ZnO(0001) (wurtzite, hydroxylated, 5.6 bridging OH/nm²), F atom (bonded to Si; one of 4 alike) of intact adsorbed SiF4, coverage = 0.92/nm2
functional: HSE06 ΔSCF on r2SCAN+rVV10 geometries
remark: its lab check passed, but had no case like this; the slab has an unscreened polarization field; the slab's own field lowers the top's lines by roughly 0.2 eV against the substrate's; a bond of the surface opens
BE(F 1s) relative to E_vac of the surface prior to adsorption (single-line experimental calibration): 689.96 eV

hydroxylated monoclinic HfO2(-111) surface (2.3 terminal OH/nm², 2.3 bridging OH/nm²), C atom (bonded to H, C and 2 Co) of intact adsorbed dicobalt hexacarbonyl tert-butylacetylene, coverage = 0.76/nm2
functional: r2SCAN+rVV10
length of the C–H bond: 1.08 Å
C-C bond distance: 1.34 Å
smallest bond length d(C–Co): 1.94 Å
largest bond length d(C–Co): 1.95 Å
z coordinate relative to the highest non-hydrogen atom of the slab without adsorbate: 2.2 Å

reaction Ni(iPr-amd)2* → Ni(iPr-amd)* + iPr-amd* on Ni/Si-terminated NiSi(111) precovered with 1.3 N(CH3)2 per nm², 1.54 nm² cell, iPr-amd: N,N'-diisopropylacetamidinate
functional: rev-vdW-DF2
remark: the surface itself rearranges; the layer rearranges into a higher form than its reference, and a lower one may exist; DFT didn't follow the whole path
breaking Ni-N bond distance at the TS: 3.23 Å
modulus of the imaginary harmonic frequency of the transition structure on a rigid slab: 77 cm-1
net charge on the adsorbate at the saddle point (Bader partitioning): -1.64 e
zero-point vibrational energy correction to the forward reaction barrier: 0.05 eV

amorphous oxide with a metal composition of In:Ga:Zn = 3:1:1, H atom (neighbours In at 1.92 Å (which has 5 O), In at 2.01 Å (5 O); nearest O at 2.64 and 2.66 Å) at an O vacancy holding one H (charge +1; as H on metal; the missing O was bonded to 3 In and 1 Zn; nearest metals In at 2.1 Å, In at 2.2 Å, Zn at 2.6 Å, In at 2.7 Å and Zn at 2.9 Å)
functional: DFT (r2SCAN)
remark: such values missed their lab check, which had only other elements; a learned potential made the glass; the sign means little, as η is near 1
NQCC C_Q for ²H: 0.029 MHz
quadrupole asymmetry parameter η: 0.91

beta-Ga2O3 in C2/m, Ca on Ga's site next to Zr on Ga's site, in its lowest form at each charge
functional: HSEsol
remark: not checked against measurements
lowest principal elastic dipole moment at charge 0 (positive sign: defect expands the lattice): 22.0 eV
intermediate eigenvalue of the elastic dipole tensor in charge state 0 (positive for lattice expansion): 24.3 eV
largest principal value of the elastic dipole tensor in charge state 0 (positive for lattice expansion): 27.0 eV

pristine (111) facet of Pt, ordered monolayer of the phosphonic acid C10H6F17O3P (R-PO(OH)2 → RPO3H* + ½ H2, R = 1H,1H,2H,2H-perfluorodecyl), 2.5 molecules/nm², 1 per cell
functional: rev-vdW-DF2
remark: this kind of calculation missed its lab check
ML thickness (top atom of uncoated substrate to top atom of film, leaving out H): 11.8 Å

elementary step Al(CH3)I* → AlI* + CH3* on the Al-terminated D0₂₃-ZrAl3(110) slab
functional: r2SCAN+rVV10//rev-vdW-DF2
remark: the same calculation in rev-vdW-DF2 missed its lab check
activation barrier relative to the adsorbed reactant: 0.39 eV

CaMgSi2O6 in the amorphous state, reaction Ca-O + NH3 → Ca-NH2 + H-O of one molecule with one Ca-O bond, for cleavage of one typical Ca–O bond of length 2.41 Å, Ca center bound to 7 O, departing O bound to 1 Si and 3 Ca, angles at O of 98°, 101° and 161° to the bond
functional: transition-state theory on r2SCAN+rVV10
remark: not checked against measurements; a learned potential made the glass; other bonds change too; may be several orders of magnitude too high; the search is unsure in glasses with a metal; the attacked bond doesn't fully break; no tunnelling or back reaction
log10 of the rate constant in s⁻¹ from the pre-reaction complex at 25 °C: -10.0

4H-SiC in P63mc, B on Si's site next to Ga on Si's site, 4H polytype, charge -1, C1 symmetry, local vibrational mode: the 2nd highest of 3, in a phonon gap
functional: PBEsol at r2SCAN's lattice
remark: its lab check passed, but had no case like this
ω_harm (96-site cell, 1 k-point): 697 cm-1

reaction SiH2I2* → SiHI2* + H* on Si-terminated tetragonal WSi2(112) precovered with 9.6 CO per nm², A = 1.24 nm²
functional: harmonic transition-state theory on rev-vdW-DF2
remark: this method missed its lab check on clean surfaces' barriers; the layer has a lower arrangement that the search missed; the surface itself rearranges; counts from the reactant's rearranged layer; the search may have missed a lower arrangement of the layer; may include a further rebuilding of the surface; the layer is metastable; only an estimate, as no saddle converged
log10 of the probability of reaction per impinging gas molecule at 300 °C, provided the layer does not block it: -16.7

Si2N2O on Si(001), Si atom (bonded to 1 O at 1.60 Å, 2 N at 1.72 to 1.76 Å and 1 Si at 2.59 Å; 1.4 Å from the defect's centre; 1.6 Å into the amorphous Si2N2O from the interface) at an O vacancy (charge 0; 2.8 Å into the amorphous Si2N2O from the interface) in a stack
functional: PBEsol ΔSCF on HSE06 geometries
remark: atoms' shifts narrowly missed their lab check; one small model of the interface; the frozen core made Si's shifts 12% too large in test molecules
defect-induced shift in the Si 2p binding energy of the same atom: -0.45 eV
initial-state component of the Si 2p CLS vs. the same atom in the defect-free cell: 0.05 eV
core-hole screening contribution to the Si 2p shift with respect to the same atom in the absence of the defect: -0.50 eV

cubic yttrium sesquioxide, zirconium–aluminum defect pair (Zr_Y–Al_Y), charge 0, spin 1/2, on the Y site with 6 O at a mean 2.28 Å and the Y site with 6 O at a mean 2.28 Å, about C1 symmetry, nucleus: Y with 6 O at 2.24 to 2.39 Å, 3.84 Å from the atom with the most spin
functional: PBEsol on HSE06 geometries
net unpaired spin inside the atomic Voronoi polyhedron: 0.104 electrons

SiO2 on unstrained Si0.25Ge0.75(001), O atom (bonded to 2 Si at 1.61 to 1.68 Å with an angle of 119°; 3.1 Å from the defect's centre; 0.4 Å into the amorphous SiO2 from the interface) at a Ge dangling bond (backed by two Si and one Ge) (charge -1; 0.9 Å into the Si0.25Ge0.75 from the interface) in a stack
functional: hybrid DFT (HSE06)
remark: one small model of the interface; the alloy is an ordered stand-in
ground-state IAO charge of O: -0.90 e

O out-diffusion at the Ru(10-10) surface, 10.1 O/nm² adlayer (7/cell), weakest-bound atom, 2.15–4.3 Å deep → subsurface ≤ 2.15 Å deep, most stable site of each range, rest on the surface
functional: RPBE on rescaled rev-vdW-DF2 geometries
remark: not checked against measurements; metastable, as a structure with another adatom moved lies lower; the saddle leads to a state with another adatom moved; not the effective barrier, as the route passes a lower minimum that would trap the atom
energy of the saddle point relative to the starting site, without zero-point energy: 1.41 eV

C2H5(ads) → CH3CH(ads) + H(ads) on RuAl(110) with mixed Al/Ru termination
functional: r2SCAN+rVV10//rev-vdW-DF2
remark: not checked against measurements; the slab's lower magnetic state isn't used
ΔE_r (each adsorbed species calculated separately): -0.40 eV

amorphous oxide with a metal composition of In:Ga:Zn = 5:1:3, In atom (bonded to 5 O; 2.83 Å from the defect) at an O vacancy (charge +2; the missing O was bonded to 1 In and 3 Zn; nearest metals Zn at 2.2 Å, In at 2.2 Å, Zn at 2.3 Å, Zn at 2.3 Å and In at 2.8 Å)
functional: DFT (r2SCAN)
remark: such values missed their lab check, which had only other elements; a learned potential made the glass
¹¹⁵In quadrupolar coupling constant C_Q: 308 MHz
quadrupole asymmetry parameter η: 0.39

TiI* to Ti* + I* step over Al-terminated Al3Ti(110) pre-covered by C at 10.7 per nm², A = 1.4 nm²
functional: harmonic transition-state theory on optB88-vdW//rev-vdW-DF2
remark: the same calculation in rev-vdW-DF2 missed its lab check on clean surfaces' barriers; the surface itself rearranges; the layer has a lower arrangement that the search missed; may include a further rebuilding of the surface
log10(k_f/s⁻¹) at 200 °C: 9.6
log10(k_f/s⁻¹) at 300 °C: 10.1
log10(k_f/s⁻¹) at 400 °C: 10.4

Si on C's site near the interface of nitrided SiO2 on the polar faces of 4H-SiC, 0.7 Å into the 4H-SiC from interface 1, the Si face, (0001), of 4H-SiC against nitrided SiO2, at a site bonded to 4 Si
functional: hybrid DFT (HSE06)
remark: one site in one model; one charge is only metastable; includes a wider rearrangement of the stack; its rebonding leaves an atom further out short of a bond; this method missed its lab check; includes rebonding
ε_vert(+3 → +2) − E_VBM of 4H-SiC: 1.34 eV
reorganization energy in the final charge state, q = +3 → +2: 1.98 eV
mass-weighted displacement ΔQ between charge states +3 and +2: 24.2 amu^½ Å

gas-phase intermediate of the ligand exchange ZrF4 + Al(N(CH3)2)3 → Zr(N(CH3)2)F3 + Al(N(CH3)2)2F, 2S+1 = 1, both reactant-side and product-side bonds present
functional: PBE0-D3(BJ)//ωB97X-D3(BJ)
remark: not checked against measurements
ΔH_298 with respect to the isolated reactants: -197.6 kJ/mol

rhombohedral lanthanum aluminium oxide in R-3c, rhombohedral, iron on the aluminum site (Fe_Al), spin magnetic moments of 3 and 2 μB in charge states +2 and +1, respectively
functional: DD-r2SCAN
remark: the spin is unsure; a lower electronic state was found; such values missed their lab check
emission FWHM at 0 K for electron capture in charge state +2: 0.49 eV

Si0.5Ge0.5(100)-(2×1), with one F on each dimer atom, etch step (*Ge)(*Si)SiF2 + F2(g) → (*Si)SiF3 + *GeF (F2 breaking the Si-Ge back bond; once the site has reacted with 1 F2), at a site where one Si atom starts bonded to F at 1.59, F at 1.59, Si at 2.34, Ge at 2.38 Å, 1.22 nm² cell
functional: HSE06-D3(BJ)//r2SCAN+rVV10
remark: not checked against measurements; one random arrangement of the alloy
adsorption energy before reaction (negative if bound): -0.03 eV

the gas-phase addition VOCl3 + SiH2Cl2 → V(SiH2ClO)Cl4
functional: PW6B95-D3(BJ)//ωB97X-D3(BJ)
remark: not checked against measurements
Δ_rH(298 K): 54.5 kJ/mol

amorphous Y2Si2O7, reaction Si-O + NH3 → Si-NH2 + H-O of one molecule with one Si-O bond, at one 1.61 Å bond picked for a low transition state, with the attacked Si bonded to 4 O, and the leaving O to 1 Si and 2 Y at angles of 120° and 130° to the bond, with the molecule beside it, before it reacts
functional: r2SCAN+rVV10
remark: a learned potential made the glass; other bonds change too
Bader charge on the attacked Si atom: 3.23 e
AIM charge on the departing oxygen atom: -1.55 e
QTAIM charge of the molecule's N atom: -1.34 e
AIM charge on the hydrogen atom being transferred: 0.43 e

amorphous oxide with a metal composition of In:Ga:Zn = 2:3:1, Zn atom (bonded to 4 O at 1.91 to 2.03 Å), defect-free, melt-quenched sample 6
functional: LAK on r2SCAN geometries
remark: such values missed their lab check; a learned potential made the glass
⁶⁷Zn quadrupolar coupling constant C_Q: 13.2 MHz

BCl3/β-Si3N4(0001) with 6.0 Cl nm⁻² and 6.0 NH nm⁻², adsorbed as the whole molecule, 0.67 per square nanometre
functional: r2SCAN+rVV10
E_def,surf: 0.00 eV
deformation energy of the adsorbate: 0.00 eV
interaction energy of the deformed adsorbate and surface: -0.28 eV
nonlocal correlation contribution to the adsorption energy (dispersion): -0.21 eV
ΔZPE of adsorption: 0.01 eV
largest harmonic wavenumber of the adsorbed species: 947 cm-1

rock salt ZnO with Ga on 4.17% of the cation sites and compensating vacancies on 2.08% of the cation sites, stress-free, one quasi-random Zn45Ga2O48 cell
functional: DFT (PBEsol)
a-axis lattice constant: 4.260 Å

moly disulfide, S primary knock-on atom (PKA), 2H polytype, bonded to 3 Mo, 150-atom supercell at 0 K, r2SCAN+rVV10 lattice, recoil along [0.7 0.3 -1 0.48], 31° off a bond direction, passing 0.8 Å from the S atom 4.4 Å ahead, single trajectory at 51.4 eV recoil
functional: HSE06 on r2SCAN geometries
remark: not checked against measurements
stored defect energy after relaxation: 6.20 eV

wurtzite gallium mononitride, vacancy–scandium defect pair (V_Ga–Sc_Ga), charge -2, spin 1/2, about C1 symmetry, nucleus: Sc with 4 N at 1.94 to 2.17 Å, part of the defect, 4.59 Å from the atom with the most spin
functional: DD-PBE0 on HSE06 geometries
remark: not checked against measurements; the sign means little, as η is near 1
nuclear quadrupole coupling constant of ⁴⁵Sc: 25.5 MHz

Mo3Si in Pm-3n, Br migration by the interstitial mechanism
functional: r2SCAN+rVV10 + harmonic transition-state theory on rescaled r2SCAN geometries and vibrations
remark: not checked against measurements; the small cell strains the interstitial, raising its energy; the small cell strains the saddle, raising its energy; most of the impurity would be trapped at vacancies, so a measured diffusivity would be lower
log10 of the diffusion coefficient in m²/s at 100 °C: -8.6
log10 of the diffusion coefficient in m²/s at 400 °C: -7.9
log10 of the diffusion coefficient in m²/s at 800 °C: -7.6
activation energy for diffusion from the Arrhenius slope at 400 °C: 0.12 eV
log₁₀ of the diffusivity prefactor in m²/s at 400 °C: -7.0

osmium in P6_3/mmc, hexagonal, tantalum diffusing by the vacancy mechanism, substitutional on the Os site, paired with V_Os
functional: DFT (r2SCAN)
remark: this method missed its lab check on differences between solutes
activation energy of diffusion with equilibrium vacancies: 6.32 eV
activation energy of diffusion at a fixed vacancy concentration: 3.05 eV

amorphous oxide with a metal composition of In:Ga:Zn = 4:2:3, O atom (bonded to 2 In, 1 Ga and 1 Zn; 3.08 Å from the defect) at an O vacancy with one H 2.2 Å away (charge -1; as H on metal; the missing O was bonded to 1 In, 1 Ga and 2 Zn; the metals nearest to the vacant site are Zn at 1.4 Å, Ga at 1.5 Å, Zn at 2.0 Å, In at 2.4 Å and Zn at 3.4 Å)
functional: LAK on r2SCAN geometries
remark: such values missed their lab check; a learned potential made the glass; it may ionize in a larger cell; metals trap two of the electrons, and in HSE06 such forms are almost never as stable as charge +1
¹⁷O quadrupole coupling constant (C_Q): -1.97 MHz

clean anatase TiO2(101) surface, C atom (in C6H14N; bonded to 3 H and C; one of 4 alike) of the adsorbed product of the step SiH3* → SiH2* + H* (earlier: SiH3(NiPr2) dissociates at its bond to NiPr2), coverage = 0.86/nm2
functional: r2SCAN ΔSCF on r2SCAN+rVV10 geometries
remark: not checked against measurements; the product may have lower forms
C 1s CLS vs. the C site with 3 H and one C as bonded neighbors in gas-phase SiH3(NiPr2): -0.70 eV
C 1s chemical shift in the initial-state approximation, referenced to carbon bonded to 3 H and one C in the free SiH3(NiPr2) molecule: 0.46 eV
final-state contribution to the C 1s core-level shift relative to C bonded to 3 H and C in gas-phase SiH3(NiPr2): -1.16 eV